DFT results

- Ni3In2Sn (space group P6/mmm): HSE06 formation energy -0.25 eV per atom
- antiperovskite Mg3NAs: r2SCAN density 3.634 g/cm³, mean distance to the nearest neighbour 2.273 Å, lattice constant a 4.197 Å, mean distance from the As site to its 12 nearest neighbours 2.968 Å
- AgCuIn2SeS3 (space group P1): MACE-MPA-0 (machine-learned potential) formation energy -0.46 eV per atom
- SrNbNO2 (space group P4mm): r2SCAN static dielectric constant 23.6